First-principles data

DFT-PBEsol run on GdVO4 (I41/amd), Zr substituting for V, 16.7% Zr finished: cell spin magnetic moment = 41 Bohr magnetons, maximum spin magnetic moment on a single atom = 6.880 Bohr magnetons
r²SCAN+rVV10 run on triclinic LiMnPO5 (P-1), silicon at the phosphorus position, 1 of 4 replaced finished: cell spin magnetic moment = 1 Bohr magnetons, maximum spin magnetic moment on a single atom = 2.436 Bohr magnetons